{"compound": "rutile TiO2", "system": "(001) film clamped to the lattice of RuO2, space group P42/mnm, the ideal rutile cell's axes a ≤ b", "method": "GGA-PBEsol", "remark": "the same calculation in r2SCAN+rVV10 missed its lab check; r2SCAN+rVV10 missed a lab check of how strain shifts anatase's soft mode; undoped rutile TiO2 comes out much too soft", "soft phonon frequency for polarization along a [cm^-1]": 128, "ω_soft (E ∥ b) [cm^-1]": 128, "soft TO mode frequency for E ∥ c [cm^-1]": 113, "Δε_soft/ε_ion along a": 0.96, "relative contribution of the soft mode to the lattice dielectric constant along b": 0.96, "soft-mode fraction of the ionic dielectric constant along c": 1}
{"compound": "an isolated pair of neutral Cl and Ta atoms", "system": "lowest electronic state found, spin-unrestricted", "method": "scalar-relativistic Hartree-Fock", "remark": "unlike r2SCAN's", "N↑ − N↓ at 0.4 Å separation": 2, "N↑ − N↓ at 0.6 Å separation": 2, "N↑ − N↓ at 0.8 Å separation": 2, "N↑ − N↓ at 0.9 Å separation": 2, "N↑ − N↓ at 1 Å separation": 2, "N↑ − N↓ at 1.1 Å separation": 6}
{"compound": "the gas-phase ion-pair formation e⁻ + Hf(NMe2)2(OH)2 → Hf(NMe2)(OH)2⁺ + NMe2⁻ + e⁻", "method": "r2SCAN-D4//ωB97X-D3(BJ)", "remark": "not checked against measurements", "thermodynamic threshold (T = 0 K) [eV]": 9.31}
{"compound": "hydroxylated β-Ga2O3(010), with 5.8 terminal OH and 5.8 bridging OH per nm²", "system": "reaction O-GaMe2* → O-Ga(CH2)* + CH4 (hydrogen transfer between ligands; following O-H* + GaMe3 → O-GaMe2* + CH4; the grafted Ga is bonded to one O and one OH of the surface), 1.37 nm² cell", "method": "RPBE//r2SCAN+rVV10", "remark": "not checked against measurements; a lower path may exist; other bonds change too", "forward reaction barrier, E_a,fwd [eV]": 2.55, "ΔE‡_rev (adsorbed products) [eV]": 2.81}
{"compound": "amorphous SiO2 surface with an OH density of 4.1 nm⁻²", "system": "reaction O-H* + AlMe3 → O-AlMe2* + CH4 (AlMe3 = trimethylaluminium) at a full inhibitor layer of bis(dimethylamino)dimethylsilane (bound by SiMe2(NMe2)2 + H* → SiC4H12N* + C2H7N; 2.1 per nm²), A = 1.45 nm², P = 10 Pa", "method": "transition-state theory on HSE06-D3(BJ)//r2SCAN+rVV10", "remark": "not checked against measurements; one patch of a glass that a learned potential made; the slab has a lower form; with estimated vibrations", "Arrhenius activation energy for reaction from the adsorbed state (250 °C) [eV]": 1.29, "log10 of the forward rate constant from the adsorbed state (s⁻¹) at 250 °C": 0.6, "log k_b (base 10, backward reaction, s⁻¹) at 250 °C": -4.6, "log10 γ (γ = reaction probability per collision) at 250 °C": -6.8}
{"compound": "wurtzite AlN", "space_group": "P63mc", "system": "Tc on Al's site, in its lowest form at each charge", "method": "DD-r2SCAN", "remark": "not checked against measurements", "defect relaxation volume in charge state +2 at E_F = E_VBM [Å³]": 4.5, "relaxation volume ΔV_rel of the +2 charge state, Fermi energy at the conduction band edge [Å³]": 18.5, "strain derivative of the defect formation energy, dE_f/dε, for biaxial tension in the (001) plane, q = +2, E_F at the VBM [meV/%]": 61, "dE_f/dε (uniaxial stress ∥ [100], tensile ε > 0, q = +2, E_F = E_VBM) [meV/%]": 22}
{"compound": "H2O adsorbed on hydroxylated MgO(111), with 13.1 bridging OH per nm²", "system": "coverage 1.09 per nm², intact", "method": "r2SCAN+rVV10", "remark": "not checked against measurements", "energy of adsorption, negative when adsorption is favorable [eV]": -0.51}
{"compound": "InGaZnO4 with an amorphous structure", "system": "O atom (bonded to 3 In; 3.43 Å from the defect) at an O vacancy holding one H (charge -1; as H on metal; the missing O was bonded to 3 In and 1 Zn; nearest metals Zn at 1.6 Å, In at 2.0 Å, In at 2.3 Å, In at 2.5 Å and Ga at 3.6 Å)", "method": "r²SCAN", "remark": "such values missed their lab check; a learned potential made the glass; metals trap two of the electrons, and in HSE06 such forms are almost never as stable as charge +1", "¹⁷O quadrupole coupling C_Q (eQV_zz/h) [MHz]": 4.84, "electric-field-gradient (EFG) asymmetry η": 0.53}
{"compound": "splitting of SiH3SiHSiH3* into SiH3SiH* and SiH3* on the NiSi2(111) surface with silicon as the outermost layer", "method": "rev-vdW-DF2", "transition-state Si–Si bond length for the bond being broken [Å]": 2.51, "imaginary frequency of the transition state (magnitude, rigid slab) [cm^-1]": 84, "q_Bader(ads) at the TS [e]": 0.11, "zero-point energy correction to the forward activation energy [eV]": -0.02}
{"compound": "rutile MgF2", "space_group": "P42/mnm", "system": "Mo on Mg's site", "method": "r2SCAN with HSE06 band edges", "remark": "a charge may not be stable; a further charge may be stable", "lowest stable charge state q [e]": -2}
{"compound": "H3O⁺-assisted cleavage of the Zr–O bond by HF in water for the Zr(OH)2F-OZr(OH)3 cluster model of ZrO2", "system": "3 extra explicit H2O, [preassociated etchant] = 1 M, via initial coordination of the entering group to the metal", "method": "PBE0-D3(BJ)/SMD//B3LYP-D4", "remark": "this method missed its lab check; the change with temperature is unreliable; the metal has fewer neighbors than in many solids, so may react far more easily than its film; the metal may hold too few waters; ωB97M-V's barriers on metals are below measured ones; forms with a further bridge, which can be much lower, were left out", "log10 of the pseudo-first-order Eyring rate constant per bond in s⁻¹ at 80 °C and 1 mol/L preassociated etchant": 5.1}
{"compound": "ZrO2 (polar orthorhombic, Pca2_1) with La on 6.25% of cation sites and O-site vacancies of which 1.56% of O sites are compensating and 1.56% uncompensated", "system": "zero external stress, single Zr30La2O62 SQS cell, concerted ferroelectric switching via tetragonal geometry", "method": "HSE06 on r2SCAN+rVV10 geometries", "remark": "an electronic state is unsure", "theoretical VBM–CBM gap (at the transition state) [eV]": 1.3}
{"compound": "two-atom system of uncharged Fe and Hf in free space", "system": "lowest electronic state found, relative to the separated-atom limit", "method": "scalar-relativistic LDA", "remark": "not checked against measurements", "interaction energy ΔE_int at 0.3 Å [eV]": 10240.4, "interaction energy ΔE_int at 0.35 Å [eV]": 6786.4, "interaction energy ΔE_int at 0.4 Å [eV]": 4579.6, "interaction energy ΔE_int at 0.45 Å [eV]": 3170.4, "interaction energy ΔE_int at 0.5 Å [eV]": 2256.1, "interaction energy ΔE_int at 0.6 Å [eV]": 1206.4}
{"compound": "zinc-blende GaP", "space_group": "F-43m", "system": "molybdenum replacing gallium (Mo_Ga)", "method": "DD-RSH-CAM", "zero-phonon energy for electron capture at a centre of charge +1 [eV]": 1.29, "reorganization energy for electron capture by the q = +1 defect [eV]": 0.12, "mean energy of the phonons coupled to electron capture by a center of charge +1 [meV]": 30, "Huang–Rhys factor (lower bound) for electron capture in the +1 charge state": 3.8, "classical CC-diagram barrier to nonradiative electron trapping by a defect of charge +1 [eV]": 2.93, "PL peak position for radiative electron capture by the +1 charge state [eV]": 1.17}
{"compound": "the reaction CH2C(C)O* + O* → CHC(C)O* + OH* on Mo(321)", "method": "r2SCAN+rVV10//rev-vdW-DF2", "remark": "not checked against measurements", "surface reaction energy ΔE, each adsorbate in its own cell [eV]": 0.29}
{"compound": "zinc-blende AlAs", "space_group": "F-43m", "system": "interstitial Zn, charge +2, no free-carrier scattering, 1e20 defects/cm³, 300 K, relaxation-time approximation", "method": "r2SCAN + T-matrix and Boltzmann transport", "remark": "this method missed its lab check on dopants that give free carriers; the defect's scattering is probably a little low", "frequency at which the cumulative κ_L reaches 50% of its total [THz]": 1.5, "phonon MFP Λ at κ_cum/κ_L = 50% [nm]": 420}
{"compound": "first intermediate in the aqueous cleavage of the Si-Si bond of SiH(SiH3)2-SiH3 (a cluster model of silicon) by OH⁻ with N(CH3)4⁺", "system": "3 further explicit waters, etchant at 1 mol/L, its parts already together, associative path; at this point: adduct", "method": "ωB97M-V/SMD//B3LYP-D4", "Si-Si Wiberg bond order (bond to the leaving group)": 0.69, "q_IAO(central Si) [e]": 0.39, "leaving Si atom charge (IAO) [e]": 0.10, "Si-O Wiberg bond order (new bond)": 0.40}
{"compound": "rutile GeO2", "system": "arsenic replacing germanium next to nitrogen replacing oxygen (As_Ge–N_O), in the q = 0 charge state", "method": "r²SCAN", "q_Bader(O) averaged over 2 atoms 2.9 Å from the defect center [e]": -1.30, "q_Bader(O) averaged over 2 atoms 3.0 Å from the defect center [e]": -1.29, "q_Bader(O) averaged over 2 atoms 3.5 Å from the defect center [e]": -1.29, "Bader charge of one O atom 3.6 Å from the defect center [e]": -1.30, "Bader charge of one Ge atom 3.6 Å from the defect center [e]": 2.58}
{"compound": "surface reaction Ru(CH2CHCHCH2)_ads → Ru(CH2CHCHCH)_ads + H_ads on single-crystal Ru(0001)", "method": "harmonic transition-state theory on rev-vdW-DF2", "remark": "this method missed its lab check on barriers", "200 °C forward rate constant, log10(k/s⁻¹)": 10.6, "300 °C forward rate constant, log10(k/s⁻¹)": 11.1, "400 °C forward rate constant, log10(k/s⁻¹)": 11.4, "300 °C reverse rate constant per site at unit coverages, log10(k/s⁻¹)": 7.6}
{"compound": "tetragonal (P42/nmc) Hf0.5Zr0.5O2 with La on 6.25% of the cation sites, Ge on 3.12% of the cation sites and compensating vacancies on 1.56% of the O sites", "system": "stress-free, one quasi-random Zr15Hf14La2GeO63 cell", "method": "GGA-PBEsol", "remark": "the same calculation in r2SCAN+rVV10 missed its lab check", "ΔE relative to the polar Pca2_1 phase [meV per formula unit]": -15.5}
{"compound": "antipolar Pbca ZrO2 (001) slab in vacuum (6 cation layers)", "system": "hkl in the 10.1 × 5.3 × 5.1 Å cell setting, 5 H2O/53 Å² adsorbed on each face", "method": "r2SCAN+rVV10", "remark": "not checked against measurements; some molecules are loosely bound and turn easily; sensitive to the arrangement of H", "relative change in interlayer spacing from the bulk value for cation layers 1 and 2 (layer 1 at the face with the higher vacuum level) [%]": 0.6, "relative change in interlayer spacing from the bulk value for cation layers 2 and 3 (layer 1 at the face with the higher vacuum level) [%]": -0.1, "relative change in interlayer spacing from the bulk value for cation layers 3 and 4 (layer 1 at the face with the higher vacuum level) [%]": 0.0, "relative change in interlayer spacing from the bulk value for cation layers 4 and 5 (layer 1 at the face with the higher vacuum level) [%]": -0.2, "relative change in interlayer spacing from the bulk value for cation layers 5 and 6 (layer 1 at the face with the higher vacuum level) [%]": -0.2}
{"compound": "dissociation of an isolated RhH2Cl molecule into RhH2 and Cl⁻ upon capture of a free electron", "method": "r2SCAN-D4//ωB97X-D3(BJ)", "remark": "not checked against measurements; a species has a lower, rearranged form", "thermodynamic threshold (T = 0 K) [eV]": -0.29}
{"compound": "two-atom system of uncharged N and Y in free space", "system": "lowest electronic state found, relative to the separated-atom limit", "method": "scalar-relativistic ωB97M-V", "remark": "not checked against measurements", "interaction energy ΔE_int at 0.45 Å [eV]": 793.8, "interaction energy ΔE_int at 0.5 Å [eV]": 590.6, "interaction energy ΔE_int at 0.6 Å [eV]": 344.2, "interaction energy ΔE_int at 0.7 Å [eV]": 203.7, "interaction energy ΔE_int at 0.8 Å [eV]": 118.5, "interaction energy ΔE_int at 0.9 Å [eV]": 67.69}
{"compound": "gaseous BMe2(OiPr)⁺", "system": "doublet, cation of: isopropoxydimethylborane", "method": "ωB97X-D3(BJ)", "zero-point energy [eV]": 4.742}
{"compound": "clean alpha-Al2O3 (0001)", "system": "ordered monolayer of the phosphonic acid C18H39O3P (R-PO(OH)2 → RPO3H* + H*, R = octadecyl, H* on a surface anion), 1-molecule cell, 2.56 molecules/nm²", "method": "BEEF-vdW on rev-vdW-DF2 geometries", "remark": "not checked against measurements; protons moved, so the layer isn't quite the equation's product; includes a rearrangement of the surface", "reaction energy per molecule relative to the uncoated surface and gas-phase molecules (negative = favorable) [eV]": -5.15}
{"compound": "AlMe2Cl adsorbed on bare tetragonal SrTiO3(001), SrO-ended", "system": "molecularly adsorbed at 0.83 per nm²", "method": "r2SCAN+rVV10", "remark": "the real surface's reconstruction is left out", "Q_Bader(adsorbate), net [e]": -0.04, "vacuum level shift upon adsorption [eV]": 1.06}
{"compound": "the reaction cyclo[CH2CH2CH2CHCHCH]* → chd* + H* on Si-terminated TiSi(210) (axes b < c < a)", "system": "chd: 1,3-cyclohexadiene", "method": "optB88-vdW//rev-vdW-DF2", "remark": "not checked against measurements", "surface reaction energy ΔE, each adsorbate in its own cell [eV]": 0.30}
{"compound": "the aqueous cleavage of the Si-C bond of Si(OH)3-CH3 (a cluster model of a low-k organosilicate) by acid hydrolysis with H3O⁺", "system": "3 further explicit waters, etchant at 1 mol/L, dissociative path", "method": "LC-ωPBE-D3(BJ)/SMD//B3LYP-D4", "remark": "this method missed its lab check; probably too high, as the hydronium must stay beside the bond", "ΔG‡(25 °C, largest rise from reactants or any earlier minimum) [kJ/mol]": 179.9, "lg(k/s⁻¹) per bond from Eyring theory at 25 °C and c(etchant) = 1 mol/L": -18.7}
{"compound": "dissociation of adsorbed SiI3OC(CH3)(CHC(CH3)(O)) into adsorbed SiI2OC(CH3)(CHC(CH3)(O)) and an adsorbed I atom on the Ni/Si-terminated (111) surface of NiSi", "method": "rev-vdW-DF2", "remark": "the barrier may be too low, as DFT didn't follow the whole path", "Si-I bond length in the transition state (breaking bond) [Å]": 2.67, "imaginary frequency of the transition state (magnitude, rigid slab) [cm^-1]": 20, "q_Bader(ads) at the TS [e]": -1.46, "zero-point energy correction to the forward activation energy [eV]": -0.02}
{"compound": "amorphous indium gallium oxide with an atomic In:Ga ratio of 1:1", "system": "O atom (neighbours Ga at 1.87 Å (which has 3 O), In at 2.26 Å (6 O), In at 2.27 Å (6 O), In at 2.39 Å (6 O); 2.6 Å from the defect) at an O vacancy (charge +1; the missing O was bonded to 1 In and 2 Ga; nearest metals Ga at 1.9 Å, Ga at 2.0 Å, In at 2.5 Å, In at 2.9 Å and Ga at 3.2 Å)", "method": "HSE06 on r2SCAN geometries", "remark": "a learned potential made the glass; it may ionize in a larger cell; this form is never the stable one in HSE06", "local s spin magnetization inside the PAW sphere [electrons]": 0.010, "n_p↑ − n_p↓ within the atomic PAW sphere [electrons]": 0.053}
{"compound": "aqueous cleavage of the Zn-O bond of Zn(OH)(H2O)2-OGa(OH)2(H2O) (a cluster model of an oxide of In, Ga, Zn or Sn, such as IGZO or ITO) by oxalic acid", "system": "1 M etchant, 3 extra explicit solvent waters, competing path to the lowest found, bond from metal to incoming group forms first", "method": "PBE0-D3(BJ)/SMD//B3LYP-D4", "remark": "this method missed its lab check; rough, as a constrained structure stands in for a saddle; the metal has fewer neighbors than in many solids, so may react far more easily than its film; the metal may hold too few waters; ωB97M-V's barriers on metals are below measured ones; forms with a further bridge, which can be much lower, were left out", "ΔG‡(25 °C, largest rise from reactants or any earlier minimum) [kJ/mol]": 25.3}
{"compound": "AuAl", "space_group": "P21/m", "system": "antisite disorder, long-range order parameter 0.00, where 1 is ordered and 0 random, atoms at rest, averaged over directions", "method": "PBEsol + Kubo-Greenwood", "remark": "not checked against measurements; the perfect host distorts too; the lattice partly rebuilt itself on relaxing; a cell changed shape, which a film might not allow; not fully relaxed", "ρ_res [uOhm cm]": 88.1}